| Formula | Case | Method | Distance from the Hf atom to its nearest neighbour, O (charge +2) [Å] | Displacement of the Hf atom from the lattice site (charge +2) [Å] | Distance from the Hf atom to its nearest neighbour, O (charge 0) [Å] | Displacement of the Hf atom from the lattice site (charge 0) [Å] | Distance from the Hf atom to its nearest neighbour, O (charge -1) [Å] | Displacement of the Hf atom from the lattice site (charge -1) [Å] |
|---|---|---|---|---|---|---|---|---|
| antiferroelectric lead(II) zirconate | Hf atom occupying a Pb lattice site, site 4g, CN = 4 (O), d_avg = 2.50 Å | HSE06 hybrid DFT | 2.09 | 0.49 | 2.02 | 0.51 | 2.01 | 0.48 |